Calculated properties

## F on N's site in free-standing monolayer h-BN
r2SCAN+rVV10 results
remark: depends on the cell's size; a lower bound, as the guest's own compounds aren't counted; not checked against measurements
neutral-state formation energy, B-rich, relative to F2 gas for F: -0.56 eV
neutral-state formation energy, N-rich, relative to F2 gas for F: 2.13 eV

## 4H-SiC (P63mc), silicon self-interstitial, 4H polytype, charge -2, C1 symmetry, local vibrational mode: the highest of 4 found about its light atoms, mostly of atoms other than the defect's Si
r2SCAN results
remark: further local modes may be missing; may lie within the host's longitudinal optical band
kinetic energy fraction of the mode localized on a C neighbor at 1.89 Å from the defect Si: 0.46
fraction of the mode's kinetic energy on a nearby C atom (larger contribution of 2 such atoms): 0.08
modal KE fraction (nearby C, lower value of 2): 0.08
fractional contribution to the mode kinetic energy from a Si atom in the neighbourhood of the defect: 0.07
kinetic energy fraction of the mode localized on a C neighbor at 1.82 Å from the defect Si: 0.05
fractional contribution to the mode kinetic energy from one Si neighbor 2.38 Å from the defect's Si: 0.03

## substitutional Al at the In site with added H near the interface between amorphous Al2O3 and bixbyite In2O3(001), 6.6 Å away from interface 1, within the bixbyite In2O3
HISS results
remark: one site in one model; not checked against measurements
ΔE_rxn of passivation at EF = (Ec + Ev)/2 of bixbyite In2O3 (reference: H2 molecules, negative = exothermic): -1.86 eV

## OH-covered monoclinic HfO2(-111) (2.3 terminal OH nm⁻², 2.3 bridging OH nm⁻²), band of the antisymmetric C-H stretch of CH3 bonded to Si (6 modes per cell) at the reacting site after the step O-H* + SiMe3(NMe2) → O-SiMe3* + HNMe2, 1.3 nm² supercell
r2SCAN+rVV10 results
remark: not checked against measurements; the product may have lower forms
IR intensity per cell with the field normal to the surface: 18 km/mol

## amorphous InGaZnO4 (cooled at 3 K/ps), O atom (bonded to 1 In, 1 Ga and 1 Zn; to 2 In, 1 Ga and 1 Zn without the defect; 3.06 Å from the defect) at interstitial H (charge +1; as a hydroxyl; nearest metals Ga at 2.3 Å, In at 2.5 Å, In at 2.8 Å, In at 3.1 Å and Zn at 3.2 Å)
HSE06 on r2SCAN geometries results
remark: such values missed their lab check; a learned potential made the glass
NQCC C_Q for ¹⁷O: 3.91 MHz

## bare TiN(100) vs. a-Al2O3, σ(OH) = 7.2 nm⁻², initial uptake of bis(ethylbenzene)molybdenum after the inhibitor butanal (100 Pa; a layer with a one-molecule gap in each cell wherever it stays), partial pressure of the precursor: 10 Pa
transition-state theory on rev-vdW-DF2//r2SCAN+rVV10 (no better than guessing on published processes) results
remark: this method missed its lab check on sticking probabilities; first steps on ideal surfaces, not a film's selectivity; one patch of a glass that a learned potential made; the limits are for a further step that takes 1 s or no time; the slab has a lower form; this approach missed its lab check on selectivity; uptake on Al2O3 is rough; uptake on TiN(100) is rough
lower bound on log₁₀(r_TiN(100)/r_Al2O3) at 250 °C: -5.3
lower bound on log₁₀(r_TiN(100)/r_Al2O3) at 350 °C: -3.9
log10(r_TiN(100)/r_Al2O3) upper bound (250 °C): -2.0
log10(r_TiN(100)/r_Al2O3) upper bound (350 °C): 1.1

## tungsten adatom on ruthenium (10-10)
transition-state theory on r2SCAN+rVV10 with PBEsol's prefactor results
remark: this method missed its lab check on barriers; the slab's magnetism may be an artefact
surface-diffusion hop rate per path, lowest-barrier direction, 25 °C: 5500 s⁻¹
surface-diffusion hop rate per path, lowest-barrier direction, 100 °C: 320000 s⁻¹
surface-diffusion hop rate per path, lowest-barrier direction, 250 °C: 3.2e+07 s⁻¹
surface-diffusion hop rate per path, lowest-barrier direction, 400 °C: 4.1e+08 s⁻¹

## reaction Ni(acac)2* → Ni(CH3C(O)CC(CH3)O)(acac)* + H* on Al/Ni-terminated NiAl(110) precovered with 21.9 Ni per nm², 1.64 nm² cell, acac: acetylacetonate
harmonic transition-state theory on r2SCAN+rVV10//rev-vdW-DF2 results
remark: the same calculation in rev-vdW-DF2 missed its lab check on clean surfaces' barriers; the surface itself rearranges; may include the slab's own magnetism; the program warned about an electronic state; may be too fast, as any rise to the separated fragments isn't counted
log10 γ at 300 °C, γ = reaction probability per gas-surface collision: 0.0

## CH3CNC adsorbate on Rh(111)
r2SCAN+rVV10//rev-vdW-DF2 results
remark: the same calculation in rev-vdW-DF2 missed its lab check; the slab's lower magnetic state isn't used
energy of formation from CH4(g), NH3(g) and H2(g): 4.11 eV

## amorphous TiO2 with 4.1 OH/nm², reaction HfCpCl3 → Hf(C5H5)Cl2* + Cl* (HfCpCl3 = trichloro(cyclopentadienyl)hafnium), 1.46 nm² surface unit cell
ωB97M-V//r2SCAN+rVV10 results
remark: r2SCAN+rVV10 missed its lab check on barriers; one patch of a glass that a learned potential made; the saddle may be that of another motion
activation barrier from the adsorbed state: 0.43 eV
ETS relative to the separated reactants: -1.51 eV

## the reaction 3 Ni2Si(s) + Ni(PF3)4(g) → 1/3 Ni5P4(s) + 8/3 Ni2P(s) + 3 SiF4(g)
r2SCAN+rVV10//rev-vdW-DF2 results
remark: this method missed its lab check, putting depositions too far uphill
electronic energy of reaction: -9.06 eV
thermodynamic driving force as ΔG of reaction at 200 °C, each gas at 1 bar: -10.42 eV
thermodynamic driving force as ΔG of reaction at 300 °C, each gas at 1 bar: -10.67 eV
thermodynamic driving force as ΔG of reaction at 400 °C, each gas at 1 bar: -10.92 eV

## anatase cell of 16 TiO2 units with scandium replacing 1 of the titanium atoms and 1 H in the interstices, lowest-energy configuration found, zero stress, space group Pm, axes of the ideal anatase cell with a ≤ b
LDA results
remark: not checked against measurements
unit cell parameter a: 3.750 Å
cell length b: 3.757 Å
unit cell parameter c: 9.528 Å
cell volume per formula unit: 33.56 Å3
maximum angular distortion of the unit cell from 90°: 0.2 deg

## B(NMe2)3 adsorbed on α-cristobalite SiO2(101) with 4.9 single silanols per nm², coverage 0.61 per nm², intact
HSE06-D3//r2SCAN+rVV10 results
remark: the same calculation in r2SCAN+rVV10 missed its lab check
adsorption energy, negative when adsorption is favourable: -0.79 eV

## aqueous-phase reaction of H2O with Si(OH)3-SiH3 (Si cluster model) that breaks the Si-Si bond, 3 additional explicit water molecules, pure water, associative mechanism
PBE0-D3(BJ)/SMD//B3LYP-D4 results
remark: this method missed its lab check
Gibbs free energy of association of the separated reactants into the reactant complex at 25 °C: 9.2 kJ mol⁻¹
Gibbs free energy of the first transition state (Si-O bond formation) relative to the separated reactants at 25 °C: 58.6 kJ mol⁻¹
ΔG for forming the first intermediate, an adduct, from the separate reactants at 25 °C: 49.6 kJ mol⁻¹
ΔG(separated reactants → TS2) at 25 °C (H transfer with Si–Si bond breaking): 94.2 kJ mol⁻¹
second-intermediate free energy referenced to the free reactants (bond broken, entering group bonded to the centre, 25 °C): 66.1 kJ mol⁻¹
ΔG(separated reactants → TS3) at 25 °C with 3 H transfers in TS3: 66.2 kJ mol⁻¹

## clean Mo(110), reaction MoO2Cl2 → MoO2Cl* + Cl* at a full inhibitor layer of ethanol (bound by EtOH → C2H5O* + ½ H2; 5.9 per nm²), 1.54 nm² periodic slab, gas held at 10 Pa
transition-state theory on rev-vdW-DF2//r2SCAN+rVV10 results
remark: not checked against measurements; from a constrained structure, not a true saddle; the inhibitors move aside, over an unknown barrier; the top may be a constrained point on the way into the layer; with estimated vibrations
log10 kr (reverse reaction, kr in s⁻¹) at 400 °C: -2.1
log10 of the reaction probability per impingement at T = 400 °C: -1.7

## an isolated pair of neutral K and I atoms, lowest electronic state found, head-on collision, by centre-of-mass energy
scalar-relativistic MP2 results
remark: not checked against measurements
minimum approach distance at an energy of 1 eV: 2.152 Å
minimum approach distance at an energy of 3 eV: 2.048 Å
minimum approach distance at an energy of 10 eV: 1.820 Å
minimum approach distance at an energy of 30 eV: 1.510 Å
minimum approach distance at an energy of 100 eV: 1.172 Å
minimum approach distance at an energy of 300 eV: 0.871 Å

## aqueous-phase H2O2/HCl oxidation of the Si–Si bond in a Si(SiH3)(OH)2-SiH3 cluster representing silicon, 3 extra explicit H2O, preassociated etchant at 1 mol/L, multistep oxidation
PBE0-D3(BJ)/SMD//B3LYP-D4 results
remark: this method missed its lab check; in ωB97M-V/SMD it lies below a neighboring minimum, so is no barrier from that side
ΔG at 25 °C from the separated reactants to the first transition state (Si–O bond formation with hydrogen transfer): 56.1 kJ mol⁻¹

## polycrystalline C54 TiSi2 interconnect line with a 1 nm nonconducting liner, trench aspect ratio (depth:width) of 2, 295 K, walls fully diffuse, grain size = linewidth
r2SCAN + a Boltzmann-Landauer line model results
remark: not checked against measurements; some of the line model's inputs missed their lab checks; the comparison may favor copper
line resistance relative to a Cu line with a 1 nm liner, 10 nm wide trench: 4.95
line resistance relative to a Cu line with a 1 nm liner, 20 nm wide trench: 5.17
line resistance relative to a Cu line with a 1 nm liner, 50 nm wide trench: 5.69

## bare Si(100) slab with buckled Si–Si dimers in p(2×2) periodicity, reaction B2H6 → B2H5* + H*, 1.18 nm² surface unit cell
HSE06-D3(BJ)//r2SCAN+rVV10 results
remark: r2SCAN+rVV10 missed its lab check on barriers; a lower path may exist; other bonds change too
activation barrier from the adsorbed state: 0.04 eV
ETS relative to the separated reactants: -0.46 eV
largest Ea from a path minimum: 0.56 eV

## substitutional Ga impurity at a lattice site 4.6 Å beneath the (111) surface of Pt
BEEF-vdW on rescaled rev-vdW-DF2 geometries results
remark: the same calculation in rev-vdW-DF2 missed its lab check on pure metals
substitutional incorporation energy (Ga source: gaseous GaH3 minus 3/2 H2, Pt sink: crystalline Pt): -3.05 eV

## Ge–As pair (neutral atoms, isolated), lowest-energy electronic solution found, vs. two non-interacting atoms
scalar-relativistic PBE0 results
remark: not checked against measurements
two-body interaction energy at 1.2 Å separation: 42.94 eV
two-body interaction energy at 1.3 Å separation: 26.71 eV
two-body interaction energy at 1.4 Å separation: 15.98 eV
two-body interaction energy at 1.5 Å separation: 8.838 eV
two-body interaction energy at 1.6 Å separation: 4.115 eV
two-body interaction energy at 1.8 Å separation: -0.847 eV

## gas-phase dissociative ionization e⁻ + InCl2(OSiMe3) → InCl(OSiMe3)⁺ + Cl + 2 e⁻
r2SCAN-D4//ωB97X-D3(BJ) results
remark: not checked against measurements
0 K thermochemical limit for the reaction: 11.18 eV

## oxygen vacancy near the interface of (0001)-oriented Al0.25Ga0.75N with Al2O3, 4.7 Å into amorphous Al2O3 from interface 2 (N face, (000-1), of Al0.25Ga0.75N), site bonded to 3 Al, EF at the Al0.25Ga0.75N VBM, relative to O2 molecules
r2SCAN results
remark: one site in one model; not checked against measurements
defect formation energy in charge state +1: 4.12 eV
defect formation energy in charge state 0: 6.62 eV

## amorphous In-Ga oxide (In:Ga = 1:1), O atom (bonded to 4 In; 3.79 Å from the defect) at interstitial H (charge +1; as a hydroxyl; nearest metals Ga at 2.5 Å, Ga at 2.7 Å, In at 2.7 Å, In at 2.7 Å and Ga at 2.8 Å)
LAK on r2SCAN geometries results
remark: such values missed their lab check; a learned potential made the glass; the sign means little, as η is near 1
NQCC C_Q for ¹⁷O: 2.29 MHz